DFT results

BEEF-vdW run on rhombohedral Sc4RhPt2Pd (R-3m) finished: density of states N(E) averaged over approximately E_F ± 0.4 eV = 0.660 states/eV per atom
optB88-vdW run on monoclinic Y2Ru2BSi2 (C2/m) finished: density of states N(E) averaged over approximately E_F ± 0.4 eV = 0.436 states/eV per atom
DFT (r2SCAN) run on Mg7Sb (P-6m2), neutral Mg-on-Sb antisite, 48-atom cell (remark: doubtful) finished: density of states N(E) averaged over approximately E_F ± 0.4 eV = 0.398 states/eV per atom
DFT (PBEsol) run on monoclinic Nb3MoAs6 (Cm) finished: density of states N(E) averaged over approximately E_F ± 0.4 eV = 0.415 states/eV per atom, enthalpy of mixing ΔH_mix from the C2/m end members Mo2As3 and Nb2As3 = -11.94 meV atom⁻¹
r²SCAN+rVV10 run on trigonal ZrSn3S7Te (P3m1), neutral Te-on-Sn antisite (TeSn) (site 3 of 3), supercell size: 36 atoms finished: density of states N(E) averaged over approximately E_F ± 0.4 eV = 0.186 states/eV per atom
DFT (r2SCAN) run on tetragonal Sr2Pd4Sn3As (P-4m2) finished: density of states N(E) averaged over approximately E_F ± 0.4 eV = 0.450 states/eV per atom
hybrid DFT (HSE06) run on tetragonal La2CoPdC (P4/mmm) finished: density of states N(E) averaged over approximately E_F ± 0.4 eV = 0.410 states/eV per atom
HISS run on hexagonal Ba2AuCuAs2 (P-6m2), Cd on the Cu site (CdCu), substituted fraction x = 1/4 finished: density of states N(E) averaged over approximately E_F ± 0.4 eV = 0.258 states/eV per atom